Computed values

Within r²SCAN, Zr₈C₃N₃S₂ (space group P3̄m1) is found to have a plasma frequency of 3.02 eV, a rms Fermi velocity of 4.36 ×10⁵ m/s, a resistivity times mean free path of 26.5 ×10⁻¹⁶ Ω m², a lowest plasma frequency of 2.41 eV, a highest plasma frequency of 3.28 eV and a resistivity times mean free path along best axis of 22.4 ×10⁻¹⁶ Ω m².
Ba₈ZnSn₂ (space group C2/m) was studied in r²SCAN, where its shear modulus equals 9.5 GPa, its Young's modulus equals 23.5 GPa, its Poisson ratio equals 0.24, its density equals 4.60 g/cm³, its hydrostatic bulk modulus equals 14.7 GPa and its universal anisotropy index equals 0.54.
Within r²SCAN, TbCu2Ge2 (space group I4/mmm) is found to have a states at the Fermi level of 0.23 per eV per atom.
Within r²SCAN, TaVRuGa (space group F-43m) is found to have a mean Bader charge (Ta) of 0.80 e, a mean Bader charge (V) of 0.69 e, a mean Bader charge (Ru) of -1.36 e and a mean Bader charge (Ga) of -0.13 e.
Within r²SCAN shifted to the HSE06 gap + spin-orbit coupling, BaAgBiTe₃ (space group P2₁/m) is found to have a refractive index at long wavelengths of 3.56, an electronic permittivity of 12.7, a refractive index at 589 nm of 4.07, a birefringence at long wavelengths of 0.304, a birefringence at 589 nm of 0.517 and an onset of direct absorption at 1 per μm of 1.03 eV.
Within r²SCAN, MgCu3Ga3 (space group R-3) is found to have a volume of 16 Å³/atom.
Within r²SCAN, ZnCrPuO₆ (space group P3̄1c) is found to have an energy above hull of 224 meV/atom, a cohesive energy of 4.96 eV/atom, a density of 7.44 g/cm³ and a formation energy with spin-orbit coupling of -2.217 eV/atom.
Ta₂Cr₄Zn₃C₃ (space group C2/c) was studied in r²SCAN, where its net moment equals 0.0 μB/atom.